Calculated properties

InGaZnO$_4$ [P2/m], N interstitial, Ga and Zn ordered in rows, charge +1, spin 1, about Cs symmetry
functional: PBEsol on HSE06 geometries
remark: this charge is never the stable one
net spin on all the Ga atoms: 0.01 electrons
net spin on all the In atoms: 0.08 electrons
net spin on all the N atoms: 1.09 electrons
net spin on all the O atoms: 0.81 electrons
net spin on all the Zn atoms: 0.01 electrons

GaN, P incorporated on the N sublattice, charge +1, spin 1/2, about C1 symmetry
functional: HSE06 hybrid DFT
net spin on all the Ga atoms: 0.06 electrons
net spin on all the N atoms: 0.58 electrons
net spin on all the P atoms: 0.35 electrons

β-Ga$_2$O$_3$, Mn incorporated on the Ga sublattice, charge +1, spin 3/2, on the Ga site with 6 O at a mean 2.00 Å, about Cs symmetry
functional: HSE06 hybrid DFT
net spin on all the Ga atoms: 0.03 electrons
net spin on all the Mn atoms: 2.99 electrons
net spin on all the O atoms: -0.02 electrons